Simulation summary

Q: What does RPBE + transition-state theory with a kT/h prefactor give for •Si≡(Ge,O,Si) dangling bond near the interface of the HfO2/SiO2/Si0.5Ge0.5(001) stack with the Si0.5Ge0.5 strained to Si (0.4 Å into the Si0.5Ge0.5 from interface 4, the lower (001) face of Si0.5Ge0.5 against SiO2, total charge 0, reaction: Si-H + H2O → Si-OH + H2) (remark: one path at one site in one model; the products have a lower arrangement; not checked against measurements)?
A: The log10 of the zero-point-corrected reverse rate per second (at 125 °C) is -3.2 and the log10 of the zero-point-corrected reverse rate per second (at 400 °C) is 3.6.